Calculated properties

compound & case & functional & remark & ionization potential [eV] \\
\hline
Sn3GeS8 & sheet, +3% uniaxial strain along a shortest lattice vector & HSE06 & doubtful: the step to a band edge, which was taken from another method's bands, may not hold here & 7.33 \\
S₂W & 2D form, +1% in-plane biaxial strain & PBEsol & - & 5.75 \\
Ge₂SbScSe₅ & 2D form & WC & doubtful & 5.00 \\
GeSe₂Sn & 2D form, +4.8% in-plane biaxial strain & PBE & doubtful & 5.28 \\
SnSSe & sheet & revPBE & - & 6.18 \\
ScSbSeTe2 & sheet & PBEsol & doubtful & 4.28 \\
MoSe2 & sheet, -2.4% uniaxial strain in its plane, at right angles to a shortest lattice vector & LDA & - & 5.35 \\
Bi₄GeSnTe₈ & 2D form & PBE & doubtful & 5.18 \\
BiSbTe₃ & 2D form, +1.5% in-plane biaxial strain & HSE06@PBE & doubtful & 5.31 \\
Ge₂SSe & 2D form & HSE06@PBE & - & 5.06 \\
GeSb₂Se₄ & 2D form & r2SCAN+rVV10 & doubtful & 5.83 \\
GeSb2Te4 & sheet & vdW-DF2 & doubtful & 5.59 \\
PtSSe & 2D form & PBEsol & - & 5.87 \\
In4TeSeS2 & sheet, +1% uniaxial strain in its plane, at right angles to a shortest lattice vector & r²SCAN & doubtful & 6.13 \\
ZnGa2Se4 & sheet, on the lattice of ZnGa2S4 & HSE06 & - & 4.79 \\
WMo3O12 & sheet, +2% uniaxial strain in its plane, at right angles to a shortest lattice vector, other dimensions held & PBEsol & doubtful & 8.06 \\
S₂Zr & 2D form & PBEsol & - & 6.37 \\
In₂SSe & 2D form, +1% in-plane biaxial strain & PBE & doubtful & 5.98 \\
GeBi2Se2Te2 & sheet & PBE & doubtful & 6.09 \\
GaI₄Na & 2D form, cell parameters taken from NaAlI₄ & r²SCAN & - & 6.18 \\
SnS2 & sheet, +4% uniaxial strain along a shortest lattice vector & PBEsol & - & 6.80 \\
BiInTe3 & sheet & LDA & doubtful & 5.28 \\
GaTe & 2D form & HSE06@PBE & - & 5.65 \\
Cl₄PbSn & 2D form, uniaxial strain of +4% parallel to the shortest primitive vector & PBE & - & 6.78 \\